Calculated properties

We ran r2SCAN+SOC on Au2HgSnTe4 in I-42m, No. 121 and found that its formation enthalpy is -0.12 eV/atom.

When Ti2Ni2GeSi in P4mm, No. 99 is calculated with r2SCAN-L, the formation enthalpy is -0.66 eV/atom.

We ran MACE-MPA-0 (machine-learned potential) on Ba2Er2O5 in C2/m, No. 12 and found that its formation enthalpy is -3.22 eV/atom.

We ran r2SCAN meta-GGA on Ni2Ga2Pb in P-3m1, No. 164 and found that its formation enthalpy is -0.07 eV/atom.

We ran r2SCAN meta-GGA on Ti2CoPtNi2Zn2 in C222, No. 21 and found that its formation enthalpy is -0.49 eV/atom.

When HgAsP in R3m, No. 160 is calculated with LDA+SOC (remark: doubtful: it includes the strain energy of another functional's geometry), the formation enthalpy is 0.13 eV/atom.

We ran r2SCAN+D3(BJ)-ATM on Li2YScSe2S2 in P2/m and found that its formation enthalpy is -2.03 eV/atom.

When TlIn3Br4 in Cmmm is calculated with rev-vdW-DF2, the formation enthalpy is -0.92 eV/atom.